First-principles data

Within a calculation of effective masses (r²SCAN on HSE06+D3's structure, without spin-orbit coupling), InSeI in Pnnm is found to have a hole mass in the lightest direction of 0.34 mₑ, a hole mass in the heaviest direction of 10.98 mₑ, a holes' distance to the next band at their edge of 0.05 eV, an electrons' least distance to the next band, among the states near their edge of 0.63 eV and a holes' least distance to the next band, among the states near their edge of 0.00 eV.